With r²SCAN, we obtain for the (30-1) surface of HfZr2O in C2/c a surface energy of 2.01 J/m2.
Calculations on the (001) face of strontium tin telluride SrSn₃Te₄ in P4/mmm with r2SCAN+rVV10 yield a surface energy of 0.32 J/m2.
With r2SCAN+rVV10, we obtain for the (331) face of half-Heusler TiNiSn (spin polarization neglected) (remark: may be polar) a surface energy of 2.33 J/m2.
Calculations on the (103) face of yttrium indium telluride Y₃InTe₂ in Immm with r2SCAN+rVV10 yield a surface energy of 0.76 J/m2.